DFT results

Ag<sub>4</sub>In<sub>4</sub>Te<sub>7</sub>Se (P1) | HSE12s (remark: doubtful: it includes the strain energy of another functional's geometry) | AgInTe<sub>2</sub>–AgInSe<sub>2</sub> mixing energy (P21 endmembers as reference): 2.584 meV/atom